Calculated properties

We ran r2SCAN meta-GGA on LiSr2AgP2 (P-6m2) and found that its lowest zone-centre optic mode frequency (negative when imaginary) is 94.37 cm-1.
When ordered In0.2Al0.8P0.2Sb0.8 (I-4) is calculated with SevenNet-l3i5 (machine-learned potential), the lowest zone-centre optic mode frequency (negative when imaginary) is 65.85 cm-1.
When ScSeCl (Pmmn) is calculated with MACE-MPA-0+D3(BJ) (machine-learned potential), the lowest zone-centre optic mode frequency (negative when imaginary) is 78.37 cm-1.
We ran PET-OMat-S (machine-learned potential) on Ga5AlAs4Sb2 (P3m1) and found that its lowest zone-centre optic mode frequency (negative when imaginary) is 30.49 cm-1.
We ran MACE-MPA-0 (machine-learned potential) on Pt2SnSi2 (P63/mmc) and found that its lowest zone-centre optic mode frequency (negative when imaginary) is 44.32 cm-1.
We ran DFT-LDA on NiSi2 (Fm-3m) (+1.5% biaxial strain in the (001) plane) and found that its lowest zone-centre optic mode frequency (negative when imaginary) is 305.2 cm-1.
When AgReO4 (I4_1cd) is calculated with MACE-MPA-0+D3(BJ) (machine-learned potential), the lowest zone-centre optic mode frequency (negative when imaginary) is 26.43 cm-1.
When IrNi5 (C2/m) is calculated with PET-OMat-S (machine-learned potential), the lowest zone-centre optic mode frequency (negative when imaginary) is 138.4 cm-1.
When MnFe8Co3Pt4 (P4mm) is calculated with PET-OMat-S (machine-learned potential), the lowest zone-centre optic mode frequency (negative when imaginary) is 34.08 cm-1.
We ran MACE-MPA-0 (machine-learned potential) on V2CrCo9 (P4/mmm) and found that its lowest zone-centre optic mode frequency (negative when imaginary) is 117.3 cm-1.
We ran SevenNet-0 (machine-learned potential) on Li3PO4 (I-42m) and found that its lowest zone-centre optic mode frequency (negative when imaginary) is 222.1 cm-1.
When ordered Zr0.75Ti0.25Bi (P3m1) is calculated with HSE06 hybrid DFT, the lowest zone-centre optic mode frequency (negative when imaginary) is 66.74 cm-1.